First-principles data

Formula	Symmetry	System	Theory	Electron affinity [eV]	observed
Ge₃SiO₈ (202̄1) surface	P3₂21, no. 154	O-terminated, with 3 O beneath, from the bulk band edges	r²SCAN	4.98	-
Cu₂GaCrO₄ (101̄0) surface	P3̄m1, no. 164	CuO₂-terminated, with GaCr beneath, from the bulk band edges	r2SCAN+U	3.53	-
YbAgO2	R-3m	(01-12) surface, ending in O over YbAg, from the bulk band edges	r²SCAN	4.44	-
Y₃TaO₇ (011) surface	Cmcm, no. 63	O-terminated, with 2 O beneath, from the bulk band edges	r²SCAN	2.25	-
tungsten trioxide (001) surface	P4̄2₁m, no. 113	terminated by a half layer of O, with W beneath, from the bulk band edges	r²SCAN	6.32	WO3 (P21/c): electron affinity 6.4 eV
ZnGa₂GeN₄ (101) surface	I4̄2m, no. 121	terminated by a half layer of Zn, with N beneath, from the bulk band edges	r²SCAN	3.92	-
La₅Mo₂O₁₂ (010) surface	P1, no. 1	terminated by 3 O (out of 4 O), with 2 La beneath, from the bulk band edges	HSE	2.22	-
rhodonite (manganese metasilicate)	-	(011̄)-oriented surface, terminated by a half layer of O, with Mn (out of MnO), O (out of MnO), a half layer of O and Si beneath, from the bulk band edges	HSE	2.68	-
Sc₆WO₁₂ (0001) surface	R3̄, no. 148	terminated by 3 O, with 3 O and 3 Sc beneath, from the bulk band edges	r²SCAN	3.41	-
Hf₂ON₂ (100) surface	I4/mmm, no. 139	Hf₂ON₂-terminated, with Hf₂ON₂ beneath, from the bulk band edges	HSE	2.43	-
MgZn₃F₈ (100) surface	Cm, no. 8	F-terminated, with Zn and 2 F beneath, from the bulk band edges	HSE	3.04	-
bismuth selenide (001) surface	C2/m, no. 12	terminated by 2 Se, with Bi beneath, from the bulk band edges	r2SCAN+rVV10	5.24	-
Bi₁₄Mo₅O₃₆ (100) surface	C2, no. 5	O-terminated, with Bi, O and MoO₂ beneath, from the bulk band edges	r²SCAN	3.79	-
GdMoO₄Cl (001) surface	C2/m, no. 12	O-terminated, with Mo beneath, from the bulk band edges	r²SCAN	5.16	-
MnTi₂S₆ (0001) surface	P3̄m1, no. 164	S-terminated, with Ti, S, S and Mn beneath, from the bulk band edges	r2SCAN+rVV10	5.91	-
C₂₀H₃₂CdN₄O₆S₂ (011̄) surface	P1̄, no. 2	terminated by H (out of C₂O₂NH₂), with H, 2 H (out of NH₂), C₂H (out of C₃H₃), CH₂ (out of C₃H₃), N (out of NH₂), 3 H, H, H, C₂O₂NH (out of C₂O₂NH₂) and C₂OH₂ beneath, from the bulk band edges	r2SCAN+rVV10	2.17	-